DFT-PBEsol run on ordered In0.25Al0.75N (P3m1) finished: hole effective mass mh* harmonically averaged over directions = 0.736 m_e
DFT-PBE run on delafossite-type CuN2Ta finished: hole effective mass mh* harmonically averaged over directions = 0.331 m_e
rev-vdW-DF2 run on InAl5P6 (P3m1) finished: hole effective mass mh* harmonically averaged over directions = 0.384 m_e
DFT (r2SCAN) run on B2BaO6Zr (R-3), biaxial ε∥ = +2%, (0001) plane (remark: doubtful) finished: hole effective mass mh* harmonically averaged over directions = 2.268 m_e
DFT (LDA) run on Ge2Te5Y2 (P-3m1) finished: hole effective mass mh* harmonically averaged over directions = 0.539 m_e
DFT-PBE run on Ag3PS3 (R3c), at the lattice parameters of Ag3AsS3 finished: hole effective mass mh* harmonically averaged over directions = 0.712 m_e
DFT-PBEsol run on CdZn5O6 (Pmm2), +2.4% biaxial strain in the (001) plane, other dimensions held finished: hole effective mass mh* harmonically averaged over directions = 0.242 m_e
PBE+D3(BJ) run on γ-InSe (R3m) (remark: doubtful: the gap is so narrow that the bands may be inverted) finished: hole effective mass mh* harmonically averaged over directions = 0.101 m_e; vs experiment: hole mass = 0.17 m_e (γ, along c, photoluminescence)
optB88-vdW run on ordered CuIn0.25Ga0.75O2 (P-3m1), (10-10) biaxial strain, ε∥ = +2%, ε⊥ = 0 (remark: doubtful) finished: hole effective mass mh* harmonically averaged over directions = 1.863 m_e
DFT-PBE run on LaO3Sc (R-3c), at the lattice parameters of LaLuO3 finished: hole effective mass mh* harmonically averaged over directions = 0.881 m_e
DFT (r2SCAN) run on Fe2HfO6Sr (R3), biaxial ε∥ = +1%, (0001) plane (remark: doubtful) finished: hole effective mass mh* harmonically averaged over directions = 2.895 m_e
DFT-PBE run on cubic perovskite YAlO3 (Pm-3m) finished: hole effective mass mh* harmonically averaged over directions = 0.748 m_e
rev-vdW-DF2 run on trigonal Ge2Sb2Te5, ε = +2% along [11-20], all other strain components zero (remark: doubtful: the gap is so narrow that the bands may be inverted) finished: hole effective mass mh* harmonically averaged over directions = 0.056 m_e
DFT (r2SCAN) run on SnGeO4 (Cmmm) finished: hole effective mass mh* harmonically averaged over directions = 1.372 m_e
GFN1-xTB (tight binding) run on CSi (P3m1), biaxial ε∥ = -1.5%, (10-10) plane finished: hole effective mass mh* harmonically averaged over directions = 0.844 m_e, energy relative to the unstrained structure = 7.381 meV per atom, average in-plane stress (tensile positive) = -7.096 GPa; vs experiment: unstrained CSi (6H, P63mc): hole mass = 1 m_e
SCAN run on La2O7Zr2 pyrochlore (remark: doubtful) finished: hole effective mass mh* harmonically averaged over directions = 0.832 m_e